Computed values

In the lab, PbO (phase not stated) shows a formation enthalpy of -52.5 kcal/mol, or -1.14 eV/atom (298 K). When tetragonal plumbous oxide (I4/mmm, tetragonal) is calculated with r2SCAN meta-GGA, the formation energy is -1.23 eV/atom. We ran r2SCAN meta-GGA on trigonal PtTi₄Te₈ (P3m1, trigonal) and found that its formation energy is -0.72 eV/atom. When rhombohedral scandium carbodiimide (R-3c, rhombohedral) is calculated with r2SCAN meta-GGA, the formation energy is -0.86 eV/atom. We ran r2SCAN meta-GGA on trigonal Os₃AlSi₂ (P-3m1, trigonal) and found that its formation energy is -0.43 eV/atom. We ran r2SCAN+U on monoclinic NiHfTi₁₂O₂₈ (C2/m, monoclinic) and found that its formation energy is -3.12 eV/atom. When Li2CdSiTe2S2 (C2) is calculated with r2SCAN meta-GGA, the formation energy is -0.86 eV/atom. When tetragonal KNaLaTaO₅ (P4/nmm, tetragonal) is calculated with r2SCAN meta-GGA, the formation energy is -3.01 eV/atom. When Ac4Be3O9 (R32) is calculated with r2SCAN meta-GGA, the formation energy is -3.32 eV/atom. We ran r2SCAN meta-GGA on D03 Fe₃Co (Fm-3m, cubic) and found that its formation energy is -0.11 eV/atom. When trigonal PbHfN₂ (P-3m1, trigonal) is calculated with vdW-DF3-opt2, the formation energy is -0.82 eV/atom. We ran BEEF-vdW on NbAu2 (P6/mmm) and found that its formation energy is -0.06 eV/atom. We ran r2SCAN meta-GGA on monoclinic ordered In₁.₅Ga₀.₅O₃ (Cm, monoclinic) and found that its formation energy is -1.82 eV/atom. When triclinic Sr₂CuO₂(O₂) (P-1, triclinic) is calculated with r2SCAN+U+rVV10, the formation energy is -2.05 eV/atom. We ran r2SCAN meta-GGA on trigonal Ta₄Pd₂C₃ (P-3m1, trigonal) and found that its formation energy is -0.56 eV/atom. We ran r2SCAN meta-GGA on BeSiB2N4 (Pmn21) and found that its formation energy is -1.23 eV/atom. We ran r2SCAN meta-GGA on orthorhombic YThCo₁₀ (Cmmm, orthorhombic) (NM calculation) and found that its formation energy is 0.23 eV/atom. We ran r2SCAN+U on Ba6VMo5O24 (P-1) (no spin) and found that its formation energy is -2.65 eV/atom. When trigonal Ni₇FeGe₈Te₈O₄₈ (P-3, trigonal) is calculated with r2SCAN+U, the formation energy is -1.44 eV/atom. We ran r2SCAN meta-GGA on trigonal ScV₂O₄ (P3₁21, trigonal) and found that its formation energy is -2.93 eV/atom. When AgAlSi2As4 (I-4) is calculated with HSE06 hybrid DFT, the formation energy is -0.18 eV/atom. When tetragonal NbCoGa₅ (P4/mmm, tetragonal) is calculated with BEEF-vdW, the formation energy is -0.17 eV/atom. We ran r2SCAN meta-GGA on Ta6RhGa (Pm-3) and found that its formation energy is -0.25 eV/atom. When monoclinic Pd₃Au₇ (C2/m, monoclinic) is calculated with r2SCAN meta-GGA, the formation energy is -0.09 eV/atom. We ran r2SCAN meta-GGA on monoclinic Nb₃₁CrGe₁₅B (Cm, monoclinic) and found that its formation energy is -0.48 eV/atom. We ran r2SCAN+U on orthorhombic ScIrMo₆O₁₆ (Immm, orthorhombic) and found that its formation energy is -2.09 eV/atom. When Mg5Bi2Te2 (I-42d) is calculated with r2SCAN+rVV10, the formation energy is -0.62 eV/atom. We ran r2SCAN meta-GGA on tetragonal DyRh₂Ge₂ (I4/mmm, tetragonal) and found that its formation energy is -0.96 eV/atom. When rhombohedral Pr₉In₂As₈ (R-3m, rhombohedral) is calculated with r2SCAN+rVV10, the formation energy is -1.57 eV/atom. We ran r2SCAN meta-GGA on orthorhombic RhPd₂Au₃Be₄ (Amm2, orthorhombic) and found that its formation energy is -0.37 eV/atom. We ran r2SCAN meta-GGA on orthorhombic VMn₈Si₂B₉ (Cmcm, orthorhombic) and found that its formation energy is -0.46 eV/atom. When monoclinic Al₁₂Hf₃₅N₂₅ (C2/m, monoclinic) is calculated with r2SCAN meta-GGA, the formation energy is -1.45 eV/atom. When hexagonal Pt₄Sn₃Sb (P6₃/mmc, hexagonal) is calculated with r2SCAN meta-GGA, the formation energy is -0.56 eV/atom.